First-principles data

Compound	Space group	System	Functional	Remark	Result
4H-carborundum	P6<sub>3</sub>mc, no. 186	P-O pair (P<sub>C</sub>–O<sub>C</sub>), in its lowest form at each charge	DD-r²SCAN	not checked against measurements	V<sub>rel</sub> (q = +1, E<sub>F</sub> = VBM) 13.1 Å^3; relaxation volume ΔV<sub>rel</sub> of the +1 charge state, Fermi energy at the conduction band edge 13.6 Å^3; biaxial strain coefficient of the formation energy ((001) plane, tensile strain positive) in charge state +1, Fermi energy at the valence-band maximum -343 meV/%; strain derivative of the defect formation energy for uniaxial stress along [100] (tensile strain positive), charge state +1, E<sub>F</sub> at the VBM, minimum over defect orientations -227 meV/%; formation energy change per unit tensile strain under [100] uniaxial stress, highest value over orientations, q = +1, E<sub>F</sub> at the valence band maximum 15 meV/%
CuAu-I ordered InGaAs2	P-4m2	vacancy of In, an ordered alloy, in its lowest form at each charge	HSEsol	not checked against measurements	V<sub>rel</sub> (q = -2, E<sub>F</sub> = VBM) -28.1 Å^3; relaxation volume ΔV<sub>rel</sub> of the -2 charge state, Fermi energy at the conduction band edge -58.7 Å^3; biaxial strain coefficient of the formation energy ((001) plane, tensile strain positive) in charge state -2, Fermi energy at the valence-band maximum 265 meV/%; lower limit over orientations of the formation energy vs. tensile strain slope, [100] uniaxial stress in the tetragonal setting, charge -2, Fermi energy at the valence band edge 86 meV/%; max ∂E<sub>form</sub>/∂ε for uniaxial stress along tetragonal [100], tension positive, maximum taken over orientations, charge state q = -2, ε<sub>F</sub> = VBM 173 meV/%